DFT results

RbGeCl3 (R-3) was studied in PET-MAD-S 1.6 (machine-learned potential), where its formation enthalpy equals -1.47 eV/atom.
Within MACE-MPA-0 (machine-learned potential), HfSnPtTe₆ (Cm, monoclinic) is found to have a formation enthalpy of -0.44 eV/atom.
Ti₂CdBr₄ (C2/m, monoclinic) was studied in rSCAN (remark: doubtful: it includes the strain energy of another functional's geometry), where its formation enthalpy equals -1.11 eV/atom.
Sr3HfGeO7 (I4mm) was studied in DFT-PBEsol, where its formation enthalpy equals -2.92 eV/atom.
Within DFT-r2SCAN, SnHgSe₂ (P4/mmm, tetragonal) is found to have a formation enthalpy of -0.28 eV/atom.
Within DFT-r2SCAN, SrBa₂Te₃ (P3̄m1, trigonal) is found to have a formation enthalpy of -2.09 eV/atom.
TiNbNi₂Cu (Ama2, orthorhombic) was studied in DFT-HSE06, where its formation enthalpy equals -0.14 eV/atom.
Cs₂Li₂ZrSe₄ (C222, orthorhombic) was studied in GAM, where its formation enthalpy equals -1.09 eV/atom.
Within DFT-PBEsol, RbCeTe₂ (R3̄m, rhombohedral) is found to have a formation enthalpy of -1.26 eV/atom.
Within rSCAN, Ga₅InP₄Sb₂ (P3m1, trigonal) (remark: doubtful: it includes the strain energy of another functional's geometry) is found to have a formation enthalpy of -0.33 eV/atom.
MoFe2Pt (I-4m2) was studied in DFT-r2SCAN (remark: doubtful), where its formation enthalpy equals -0.05 eV/atom.
Mn₄Co₂PbSi (P4̄m2, tetragonal) was studied in DFT-r2SCAN (remark: doubtful: it includes the strain energy of another functional's geometry), where its formation enthalpy equals 0.15 eV/atom.